Calculated properties

| compound | space group | functional | energy relative to bcc [meV per atom] |
|---|---|---|---|
| Nb | Fd-3m | GFN1-xTB (tight binding) | 229.9 |
| V | Fm-3m | PET-OMat-S (machine-learned potential) | 213.0 |